First-principles data

H absorbed interstitially just under the (111) surface of Cu (weakest-bound of 5 H_ads per cell (9.9 nm⁻²) taken to its lowest-energy H_sub site ≤ 2.15 Å deep, the rest remaining H_ads) was studied in BEEF-vdW on rescaled rev-vdW-DF2 geometries (remark: the same calculation in rev-vdW-DF2 missed its lab check on pure metals), where its energy relative to H on the surface equals 0.55 eV.